DFT results

breakdown of CHCHCHC* into CHCHC* and CH* on an Ru(0001) surface carrying a preadsorbed O layer of 11.8 atoms per nm², 1.02 nm² of surface per periodic cell by RPBE//rev-vdW-DF2 (remark: not checked against measurements; the layer rearranges into a higher form than its reference, and a lower one may exist) -> ΔrE for separately adsorbed species 0.22 eV